When V_O + N near the interface of a-HfO₂ on a-In₂O₃ (d_int = 2.0 Å (in a-HfO₂, from interface #1)) is calculated with HSE06 (remark: one site in one model; this method missed its lab check), the isotropic N-14 hyperfine coupling of the atom with the most spin (charge state +2) is 22.4 MHz.
When the recoil ejection of Al from the surface of bare α-Al₂O₃ (0001) slab (kick 50° from the outward normal at a random open azimuth to the outermost Al, which has 3 Al-O bonds to the surface, 1.37 nm² cell at 0 K) is calculated with r2SCAN molecular dynamics (remark: not checked against measurements; it probably has to squeeze past another atom; a weaker kick sends it skimming sideways, and might free it in the end; from the kinematics of one elastic head-on hit from behind, so not a sputtering threshold), the minimum He ion energy to give the threshold recoil is 52.0 eV, the minimum Ne ion energy to give the threshold recoil is 23.9 eV, the minimum Ar ion energy to give the threshold recoil is 24.3 eV, the minimum Kr ion energy to give the threshold recoil is 31.7 eV, the minimum Xe ion energy to give the threshold recoil is 41.4 eV and the minimum electron energy to give the threshold recoil is 234 keV.